Computed values

H abstraction from the hfac ligand, Ir(hfac)(CO)2* → Ir(CF3C(O)CC(CF3)O)(CO)2* + H*, on CH3-covered Ir(211) (5.5 nm⁻²), 1.82 nm² cell, hfac: hexafluoroacetylacetonate by optB88-vdW//rev-vdW-DF2 (remark: the same calculation in rev-vdW-DF2 missed its lab check on clean surfaces' barriers) -> activation barrier from the adsorbed reactant 0.79 eV, energy of the transition state relative to the gas-phase reactant -1.92 eV, energy of the transition state less that on the clean surface, both relative to the gas 0.57 eV